DFT results

Q: What does r2SCAN meta-GGA give for Ca2Zn3Al (Fmmm)?
A: The nearest neighbours (Zn–Zn) is 2.59 Å, the nearest neighbours (Zn–Al) is 2.60 Å and the nearest neighbours (Ca–Zn) is 3.17 Å.